First-principles data

[r²SCAN+rVV10] amorphous SiO2 with 4.1 OH per nm², reaction O-H* + AlH3(NMe3) → O-AlH2(NMe3)* + H2 (AlH3(NMe3) = trihydrido(trimethylamine)aluminium) at a full inhibitor layer of (dimethylamino)trimethylsilane (bound by SiMe3(NMe2) + H* → SiC3H9* + C2H7N; 2.8 per nm²), less one molecule per cell,, 1.45 nm² cell (remark: one patch of a glass that a learned potential made; the slab has a lower form): transition-state H–H distance between the reacting atoms = 0.98 Å, TS Al···O distance, shorter reacting contact = 2.07 Å, longer forming-or-breaking Al-O distance at the TS = 2.49 Å, reacting O–H bond distance at the saddle point = 1.23 Å, reacting Al–H bond distance at the saddle point = 1.77 Å